{"compound": "one Ir atom on substrate-free monolayer 1H-MoTe2 with an isolated O_Te point defect in the top Te sublayer", "system": "adsorption site on approach from below", "method": "r2SCAN+rVV10", "Bader charge of Ir [e]": -0.52, "Hirshfeld magnetic moment of Ir [μB]": 0.41, "total magnetic moment [μB]": 1, "closest Ir–Te distance [Å]": 2.47, "closest Ir–Mo distance [Å]": 2.80}